First-principles data

Formula & Case & Functional & Remark & Result \\
\hline
densified amorphous SiO2 & reaction Si-O + NH3 → Si-NH2 + H-O of one molecule with one Si-O bond, at one 1.62 Å bond picked as typical, with the attacked Si bonded to 4 O, and the leaving O to 2 Si at an angle of 137° to the bond, with the molecule beside it, before it reacts & r2SCAN+rVV10 & the glass is a bond-switching model; other bonds change too & distance between the attacked Si and the leaving O 1.62 Å; Si–N distance (attacked atom to the molecule's N) 3.69 Å; r(N_mol···H_transferred) 1.02 Å; distance between the leaving-group oxygen and the transferring hydrogen 4.44 Å \\
amorphous SiO$_2$ network averaging 1/6 OH group per Si atom (model stoichiometry Si$_{36}$O$_{75}$H$_6$) & reaction Si-OH + H2S → Si-SH + H2O of one molecule with one Si-OH bond, at one 1.61 Å bond picked as typical, with the attacked Si bonded to 4 O, and the leaving O to 1 H and 1 Si at an angle of 117° to the bond, with the molecule beside it, before it reacts & r2SCAN+rVV10 & the glass is a bond-switching model & distance between the attacked Si and the leaving O 1.61 Å; Si–S distance (attacked atom to the molecule's S) 3.62 Å; r(S_mol···H_transferred) 1.34 Å; distance between the leaving-group oxygen and the transferring hydrogen 2.44 Å \\
vitreous Hf$_2$Si$_2$O$_5$N$_2$ & reaction Si-O + NH3 → Si-NH2 + H-O of one molecule with one Si-O bond, at one 1.61 Å bond picked for a low transition state, with the attacked Si bonded to 3 O and 1 N, and the leaving O to 1 Si and 1 Hf at an angle of 166° to the bond, with the molecule beside it, before it reacts & r2SCAN+rVV10 & a learned potential made the glass; other bonds change too & distance between the attacked Si and the leaving O 1.61 Å; Si–N distance (attacked atom to the molecule's N) 3.50 Å; r(N_mol···H_transferred) 1.02 Å; distance between the leaving-group oxygen and the transferring hydrogen 2.58 Å \\
vitreous HfSiO$_4$ & reaction Si-O + NH3 → Si-NH2 + H-O of one molecule with one Si-O bond, precursor state, intact molecule beside a representative 1.62 Å bond in a 133° Si–O–Si bridge, target Si bound to 4 O, departing O to 2 Si & r2SCAN+rVV10 & a learned potential made the glass; other bonds change too & distance between the attacked Si and the leaving O 1.65 Å; Si–N distance (attacked atom to the molecule's N) 4.25 Å; r(N_mol···H_transferred) 1.02 Å; distance between the leaving-group oxygen and the transferring hydrogen 3.84 Å \\
fluorine-doped silicate glass (SiOF) with 7 at% F (Si$_{36}$F$_8$O$_{68}$ supercell) & reaction Si-O + HBr → Si-Br + H-O of one molecule with one Si-O bond, at one 1.62 Å bond picked for a low transition state, with the attacked Si bonded to 1 F and 3 O, and the leaving O to 2 Si at an angle of 133° to the bond, at the transition state & r2SCAN+rVV10 & the glass is a bond-switching model & distance between the attacked Si and the leaving O 1.84 Å; Si–Br distance (attacked atom to the molecule's Br) 2.57 Å; r(Br_mol···H_transferred) 2.05 Å; distance between the leaving-group oxygen and the transferring hydrogen 1.02 Å \\
Si$_{44}$O$_{66}$ model of amorphous SiOₓ with x = 1.5 & reaction Si-O + H2 → Si-H + H-O of one molecule with one Si-O bond, precursor state, intact molecule beside a representative 1.6 Å bond in a 156° Si–O–Si bridge, target Si bound to 4 O, departing O to 2 Si & r2SCAN+rVV10 & the glass is a bond-switching model & distance between the attacked Si and the leaving O 1.61 Å; Si(attacked)–H(attacking, from the molecule) distance 3.19 Å; attacking hydrogen–transferred hydrogen separation 0.74 Å; distance between the leaving-group oxygen and the transferring hydrogen 2.94 Å \\
OSG network (SiCOH) of composition Si$_{30}$C$_{10}$O$_{55}$H$_{30}$ with a third as many CH3 groups as silicon atoms & reaction Si-O + CH3OH → Si-OCH3 + H-O of one molecule with one Si-O bond, reaction product at one 1.62 Å bond chosen for a low-energy saddle point, where the attacked Si had 4 O neighbours and the leaving O had 2 Si, its other bond lying at 122° to this one & r2SCAN+rVV10 & the glass is a bond-switching model & distance between the attacked Si and the leaving O 3.39 Å; Si–O distance (attacked atom to the molecule's O) 1.62 Å; r(O_mol···H_transferred) 1.66 Å; distance between the leaving-group oxygen and the transferring hydrogen 0.98 Å \\
amorphous SiOCN containing 11 atomic percent hydrogen (modeled as Si$_{40}$O$_{40}$N$_{18}$C$_{10}$H$_{14}$) & reaction Si-O + HCl → Si-Cl + H-O of one molecule with one Si-O bond, at one 1.63 Å bond picked for a low transition state and for a low product, with the attacked Si bonded to 4 O, and the leaving O to 2 Si at an angle of 144° to the bond, in the product & r2SCAN+rVV10 & the glass is a bond-switching model & distance between the attacked Si and the leaving O 2.94 Å; Si–Cl distance (attacked atom to the molecule's Cl) 2.06 Å; r(Cl_mol···H_transferred) 2.75 Å; distance between the leaving-group oxygen and the transferring hydrogen 0.97 Å \\